Computed values

We ran MS2 on YPtCu (Pnma) and found that its volume is 18.3 Å³ per atom.
When Be3P2 (I-42d) is calculated with r2SCAN, the net magnetic moment is 0.00 μB per atom.